Computed values

Ti<sub>5</sub>TcO<sub>12</sub> (space group P-42<sub>1</sub>m, No. 113) | r²SCAN | B<sub>0</sub>: 232 GPa
PbO (space group Pnma, No. 62) | r2SCAN+rVV10 | B<sub>0</sub>: 27 GPa; vs measured: PbO (massicot, Pbcm): bulk modulus = 23 GPa (isothermal)